Computed values

Compound & Space group & Case & Method & Result \\
\hline
orthorhombic CdBe$_{2}$Se$_{3}$(010) surface & Fdd2, #43 & 5.8 Å thin film & HSEsol & calculated E$_{gap}$ 3.08 eV \\
InAl3PAs3 & P3m1 & - & r2SCAN+rVV10 & calculated widest band gap in the vicinity of the Fermi level 1.406 eV; calculated energy gap between occupied and unoccupied states 1.406 eV \\
monoclinic HfMg$_{2}$O$_{4}$(100) surface & C2/m, #12 & 5.3 Å thin film & PBEsol & surface formation energy 0.77 J/m² \\
cubic ordered Li$_{2}$RhAl$_{0.75}$Ga$_{0.25}$ & P$\bar{4}$3m, #215 & - & PBEsol & volume 13.2 Å3/atom \\